First-principles data

- LaSc2Te4 (Cmcm, No. 63): r2SCAN+rVV10 unscreened free-carrier plasma energy ħω_p 1.94 eV, minimum unscreened plasma energy over polarizations 1.35 eV, first (lowest) plasmon energy 15.82 eV, solar absorptance α_s (opaque) 68 %, luminous transmittance of a 10 nm thick film 47 %, spectral extent of optical hyperbolicity 0.00 eV
- AgAu4Ga (Imma, No. 74): r²SCAN unscreened free-carrier plasma energy ħω_p 6.97 eV, minimum unscreened plasma energy over polarizations 6.39 eV, plasmonic figure of merit −ε′/ε″ at 633 nm 2.2, solar absorptance α_s (opaque) 20 %, luminous transmittance of a 10 nm thick film 39 %, spectral extent of optical hyperbolicity 0.00 eV
- Sr2PdAu3Ga4 (P-4m2): r²SCAN unscreened free-carrier plasma energy ħω_p 4.88 eV, minimum unscreened plasma energy over polarizations 3.43 eV, first (lowest) plasmon energy 11.99 eV, plasmonic figure of merit −ε′/ε″ at 633 nm 0.84, solar absorptance α_s (opaque) 30 %, luminous transmittance of a 10 nm thick film 30 %
- RuZn13 (C2/m, No. 12): r²SCAN unscreened free-carrier plasma energy ħω_p 4.83 eV, minimum unscreened plasma energy over polarizations 4.51 eV, first (lowest) plasmon energy 13.67 eV, solar absorptance α_s (opaque) 36 %, luminous transmittance of a 10 nm thick film 13 %, spectral extent of optical hyperbolicity 0.00 eV
- ordered In0.375Ga0.625 (P4/mmm, No. 123): r²SCAN unscreened free-carrier plasma energy ħω_p 10.21 eV, minimum unscreened plasma energy over polarizations 9.60 eV, first (lowest) plasmon energy 12.41 eV, plasmonic figure of merit −ε′/ε″ at 633 nm 3.6, solar absorptance α_s (opaque) 7 %, luminous transmittance of a 10 nm thick film 11 %
- Pd8Ge2As (Immm, No. 71): r²SCAN unscreened free-carrier plasma energy ħω_p 3.64 eV, minimum unscreened plasma energy over polarizations 3.37 eV, plasmonic figure of merit −ε′/ε″ at 633 nm 0.40, solar absorptance α_s (opaque) 38 %, luminous transmittance of a 10 nm thick film 25 %, spectral extent of optical hyperbolicity 0.00 eV
- ScPuSe2 (R-3m, No. 166): r²SCAN unscreened free-carrier plasma energy ħω_p 3.17 eV, minimum unscreened plasma energy over polarizations 2.31 eV, first (lowest) plasmon energy 16.99 eV, plasmonic figure of merit −ε′/ε″ at 633 nm 0.65, solar absorptance α_s (opaque) 50 %, luminous transmittance of a 10 nm thick film 57 %
- LaZn (Pnma, No. 62): r²SCAN unscreened free-carrier plasma energy ħω_p 2.66 eV, minimum unscreened plasma energy over polarizations 2.42 eV, first (lowest) plasmon energy 11.80 eV, plasmonic figure of merit −ε′/ε″ at 633 nm 0.48, solar absorptance α_s (opaque) 35 %, luminous transmittance of a 10 nm thick film 23 %
- Ag2Sb (C2/m): r²SCAN unscreened free-carrier plasma energy ħω_p 5.92 eV, minimum unscreened plasma energy over polarizations 4.42 eV, first (lowest) plasmon energy 11.31 eV, plasmonic figure of merit −ε′/ε″ at 633 nm 0.44, solar absorptance α_s (opaque) 33 %, luminous transmittance of a 10 nm thick film 23 %
- Cu7Ag (I4/mmm, No. 139): r²SCAN unscreened free-carrier plasma energy ħω_p 8.93 eV, minimum unscreened plasma energy over polarizations 8.83 eV, plasmonic figure of merit −ε′/ε″ at 633 nm 1.4, solar absorptance α_s (opaque) 18 %, luminous transmittance of a 10 nm thick film 41 %, avg. Im ε_inter for λ from 800 to 2500 nm 1.8
- BaMg3Zn2 (P6/mmm, No. 191): r²SCAN unscreened free-carrier plasma energy ħω_p 3.37 eV, minimum unscreened plasma energy over polarizations 2.81 eV, first (lowest) plasmon energy 10.10 eV, plasmonic figure of merit −ε′/ε″ at 633 nm 1.1, solar absorptance α_s (opaque) 26 %, luminous transmittance of a 10 nm thick film 30 %
- Zr2WRu5B2 (P4/mbm, No. 127): r²SCAN unscreened free-carrier plasma energy ħω_p 2.32 eV, minimum unscreened plasma energy over polarizations 2.05 eV, first (lowest) plasmon energy 11.16 eV, solar absorptance α_s (opaque) 44 %, luminous transmittance of a 10 nm thick film 13 %, spectral extent of optical hyperbolicity 0.00 eV
- Ca2RuGa3 (P63/mmc, No. 194): r²SCAN unscreened free-carrier plasma energy ħω_p 3.17 eV, minimum unscreened plasma energy over polarizations 3.08 eV, first (lowest) plasmon energy 13.83 eV, solar absorptance α_s (opaque) 45 %, luminous transmittance of a 10 nm thick film 21 %, spectral extent of optical hyperbolicity 0.00 eV
- Ni7Ir3Si4 (C2/m, No. 12): r²SCAN unscreened free-carrier plasma energy ħω_p 3.25 eV, minimum unscreened plasma energy over polarizations 2.25 eV, first (lowest) plasmon energy 21.54 eV, plasmonic figure of merit −ε′/ε″ at 633 nm 0.04, solar absorptance α_s (opaque) 42 %, luminous transmittance of a 10 nm thick film 22 %
- Fe6IrGe (R-3m, No. 166): r²SCAN unscreened free-carrier plasma energy ħω_p 5.11 eV, minimum unscreened plasma energy over polarizations 4.80 eV, first (lowest) plasmon energy 16.46 eV, plasmonic figure of merit −ε′/ε″ at 633 nm 0.23, solar absorptance α_s (opaque) 37 %, luminous transmittance of a 10 nm thick film 23 %
- Y2Ni3GaGe4 (P-4m2, No. 115): r²SCAN unscreened free-carrier plasma energy ħω_p 4.48 eV, minimum unscreened plasma energy over polarizations 2.98 eV, first (lowest) plasmon energy 16.45 eV, solar absorptance α_s (opaque) 46 %, luminous transmittance of a 10 nm thick film 26 %, spectral extent of optical hyperbolicity 0.00 eV
- La2Pd3CuSi4 (P-4m2): r²SCAN unscreened free-carrier plasma energy ħω_p 4.82 eV, minimum unscreened plasma energy over polarizations 3.68 eV, first (lowest) plasmon energy 15.05 eV, plasmonic figure of merit −ε′/ε″ at 633 nm 0.09, solar absorptance α_s (opaque) 42 %, luminous transmittance of a 10 nm thick film 36 %
- ScPd6Ga2 (C2/m, No. 12): r²SCAN unscreened free-carrier plasma energy ħω_p 4.85 eV, minimum unscreened plasma energy over polarizations 4.17 eV, plasmonic figure of merit −ε′/ε″ at 633 nm 0.14, solar absorptance α_s (opaque) 39 %, luminous transmittance of a 10 nm thick film 29 %, spectral extent of optical hyperbolicity 0.00 eV
- Ti8CN7 (Fm-3m, No. 225): r²SCAN unscreened free-carrier plasma energy ħω_p 6.02 eV, first (lowest) plasmon energy 2.38 eV, photon-energy span of the clear window above the plasmon 0.00 eV, plasmonic figure of merit −ε′/ε″ at 633 nm 2.6, solar absorptance α_s (opaque) 29 %, luminous transmittance of a 10 nm thick film 73 %
- Hf4GaN2 (Cmcm, No. 63): r²SCAN unscreened free-carrier plasma energy ħω_p 3.48 eV, minimum unscreened plasma energy over polarizations 2.43 eV, first (lowest) plasmon energy 17.69 eV, solar absorptance α_s (opaque) 47 %, luminous transmittance of a 10 nm thick film 29 %, spectral extent of optical hyperbolicity 0.00 eV
- Ba2AuSn (P4/mmm, No. 123): r²SCAN unscreened free-carrier plasma energy ħω_p 4.01 eV, minimum unscreened plasma energy over polarizations 2.42 eV, first (lowest) plasmon energy 9.45 eV, plasmonic figure of merit −ε′/ε″ at 633 nm 0.12, solar absorptance α_s (opaque) 45 %, luminous transmittance of a 10 nm thick film 33 %
- ScIn2 (Cmmm): r²SCAN unscreened free-carrier plasma energy ħω_p 4.28 eV, minimum unscreened plasma energy over polarizations 3.62 eV, first (lowest) plasmon energy 12.47 eV, plasmonic figure of merit −ε′/ε″ at 633 nm 0.22, solar absorptance α_s (opaque) 38 %, luminous transmittance of a 10 nm thick film 18 %
- Zr3Cu2 (P4/mmm): r²SCAN unscreened free-carrier plasma energy ħω_p 3.68 eV, minimum unscreened plasma energy over polarizations 2.75 eV, first (lowest) plasmon energy 15.15 eV, plasmonic figure of merit −ε′/ε″ at 633 nm 0.28, solar absorptance α_s (opaque) 39 %, luminous transmittance of a 10 nm thick film 28 %
- Zr3PtC (Imma, No. 74): r²SCAN unscreened free-carrier plasma energy ħω_p 2.64 eV, minimum unscreened plasma energy over polarizations 2.45 eV, first (lowest) plasmon energy 15.25 eV, solar absorptance α_s (opaque) 51 %, luminous transmittance of a 10 nm thick film 30 %, spectral extent of optical hyperbolicity 0.00 eV
- NbCuGeSi (P4/nmm, No. 129): r²SCAN unscreened free-carrier plasma energy ħω_p 2.21 eV, minimum unscreened plasma energy over polarizations 2.04 eV, first (lowest) plasmon energy 19.23 eV, solar absorptance α_s (opaque) 48 %, luminous transmittance of a 10 nm thick film 16 %, spectral extent of optical hyperbolicity 0.00 eV
- LaScZn10 (Pmmm, No. 47): r²SCAN unscreened free-carrier plasma energy ħω_p 4.13 eV, minimum unscreened plasma energy over polarizations 3.66 eV, first (lowest) plasmon energy 12.38 eV, solar absorptance α_s (opaque) 40 %, luminous transmittance of a 10 nm thick film 18 %, spectral extent of optical hyperbolicity 0.00 eV
- CaAg6Ga4 (P-6m2, No. 187): r²SCAN unscreened free-carrier plasma energy ħω_p 5.71 eV, minimum unscreened plasma energy over polarizations 5.26 eV, first (lowest) plasmon energy 10.64 eV, plasmonic figure of merit −ε′/ε″ at 633 nm 1.1, solar absorptance α_s (opaque) 24 %, luminous transmittance of a 10 nm thick film 29 %
- Sr3Rh4Si4 (I-43m, No. 217): r²SCAN unscreened free-carrier plasma energy ħω_p 2.18 eV, first (lowest) plasmon energy 14.22 eV, plasmonic figure of merit −ε′/ε″ at 633 nm 0.03, solar absorptance α_s (opaque) 46 %, luminous transmittance of a 10 nm thick film 40 %, avg. Im ε_inter for λ from 800 to 2500 nm 42
- Ba2MgPd4Ga3 (P-4m2, No. 115): r²SCAN unscreened free-carrier plasma energy ħω_p 4.55 eV, minimum unscreened plasma energy over polarizations 3.85 eV, first (lowest) plasmon energy 10.84 eV, plasmonic figure of merit −ε′/ε″ at 633 nm 0.78, solar absorptance α_s (opaque) 34 %, luminous transmittance of a 10 nm thick film 39 %
- TaFeIr2 (P4/mmm, No. 123): r²SCAN unscreened free-carrier plasma energy ħω_p 4.30 eV, minimum unscreened plasma energy over polarizations 3.72 eV, first (lowest) plasmon energy 15.15 eV, solar absorptance α_s (opaque) 42 %, luminous transmittance of a 10 nm thick film 15 %, spectral extent of optical hyperbolicity 0.00 eV
- CaNiZn (Pnma, No. 62): r²SCAN unscreened free-carrier plasma energy ħω_p 4.25 eV, minimum unscreened plasma energy over polarizations 3.72 eV, first (lowest) plasmon energy 11.64 eV, plasmonic figure of merit −ε′/ε″ at 633 nm 0.56, solar absorptance α_s (opaque) 36 %, luminous transmittance of a 10 nm thick film 28 %
- Pd5AuBi2 (Pmma): r²SCAN unscreened free-carrier plasma energy ħω_p 4.47 eV, minimum unscreened plasma energy over polarizations 3.55 eV, plasmonic figure of merit −ε′/ε″ at 633 nm 0.12, solar absorptance α_s (opaque) 39 %, luminous transmittance of a 10 nm thick film 24 %, spectral extent of optical hyperbolicity 0.00 eV